| compound | space group | method | remark | net magnetization [μB per atom] |
|---|---|---|---|---|
| Ir2MgRhRu2 | P4mm | DFT-r2SCAN | - | 0.00 |
| Se2TeTh | Pm | vdW-DF-cx | - | 0.00 |
| AlGaNi2 | P-6m2 | DFT-r2SCAN | - | 0.00 |
| IrO6Sn2 | P42/mnm | DFT-r2SCAN | the magnetic order is undecided | 0.00 |
| Mg3HgS4 | P-3m1 | DFT-r2SCAN | - | 0.00 |
| CrInS3 | R3c | DFT-r2SCAN | the magnetic order is undecided | 0.60 |
| AuCu2NbTe4 | P-42m | r2SCAN+rVV10 | - | 0.00 |
| CrUTiO6 | P312 | DFT-r2SCAN | - | 0.44 |
| AuLi2Sn | F-43m | DFT-r2SCAN | - | 0.00 |
| InMg6NaS8 | Fm-3m | DFT-r2SCAN | - | 0.00 |
| Al2O13Zr5 | P2/m | r2SCANh | - | 0.00 |
| MgZnBe4N4 | P-3m1 | DFT-r2SCAN | - | 0.00 |
| Ba2CuPd | P63/mmc | r2SCAN+rVV10 | - | 0.00 |
| Cr2O3F | Pmn21 | DFT-r2SCAN | the magnetic order is undecided | 0.83 |
| CuAuInGaTe4 | I-4 | DFT-HSE06 | - | 0.00 |
| CrO6Rh3 | Pc | DFT-r2SCAN | - | 0.00 |